Cs3NbAl2Ge3 (space group P-62m) / PBE / ΔH_f 0.17 eV per atom
YP (space group Fm-3m) / MACE-MPA-0 (machine-learned potential) / ΔH_f -1.64 eV per atom [measured: formation enthalpy -73.7 kcal/mol (NaCl type)]
ScCrH2 (space group Pmmm) / PBEsol / ΔH_f -0.15 eV per atom
iridium dioxide (IrO2) (space group P42/mnm) / PBEsol / ΔH_f -0.89 eV per atom [measured: formation enthalpy -242 kJ/mol (tetragonal)]
Sn5MgO6 (space group Pm) / rSCAN (remark: doubtful: it includes the strain energy of another functional's geometry) / ΔH_f -1.63 eV per atom
BaCoPdAs2 (space group I-4m2) / PBEsol (remark: not the ground state) / ΔH_f -0.63 eV per atom
Hg4SeTe3 (space group R-3m) / PET-OMAD-S (machine-learned potential) / ΔH_f -0.07 eV per atom
TiAl (space group Cmcm) / LDA (remark: doubtful: it includes the strain energy of another functional's geometry) / ΔH_f -0.35 eV per atom [measured: TiAl (P4/mmm): formation enthalpy -72.8 kJ/mol (298 K)]
TaCu (space group R-3m) / PBEsol / ΔH_f 0.28 eV per atom
AgCuPtSn (space group F-43m) / SevenNet-l3i5 (machine-learned potential) / ΔH_f -0.15 eV per atom
PbGeCO (space group P3m1) / SevenNet-l3i5 (machine-learned potential) (remark: doubtful: it includes the strain energy of another functional's geometry) / ΔH_f -0.13 eV per atom
VSiC2 (space group P63mc) / PBEsol / ΔH_f 0.08 eV per atom